free-standing monolayer 1H-MoS2 with one Nb_Mo substitutional defect and one adsorbed Ca atom, adatom at its adsorption site, supercell with 81 sheet atoms by r2SCAN+rVV10 (remark: the spin state depends on the k-mesh) -> E_HOMO vs. vacuum level on the side with the atom -3.27 eV, LUMO energy relative to the vacuum level on the atom's side -3.13 eV
one cadmium atom on an unsupported, defect-free monolayer of 1T-PtS2, adatom at its adsorption site, supercell with 48 sheet atoms by HSE06+rVV10 on r2SCAN+rVV10 geometries -> E_HOMO vs. vacuum level on the side with the atom -5.56 eV, LUMO energy relative to the vacuum level on the atom's side -4.05 eV
1T-PtS2 monolayer, free-standing, with adjacent upper-face and lower-face S vacancies at minimum separation and one Ca atom, adatom at its adsorption site, supercell with 46 sheet atoms by HSE06+rVV10 on r2SCAN+rVV10 geometries -> E_HOMO vs. vacuum level on the side with the atom -5.45 eV, LUMO energy relative to the vacuum level on the atom's side -4.41 eV
one Ga atom on free-standing monolayer 1H-MoS2 with O in place of both S atoms of one column, where it lands, in a periodic sheet of 81 atoms by HSE06+rVV10 on r2SCAN+rVV10 geometries (remark: the spin state depends on the k-mesh) -> E_HOMO vs. vacuum level on the side with the atom -4.46 eV, LUMO energy relative to the vacuum level on the atom's side -4.12 eV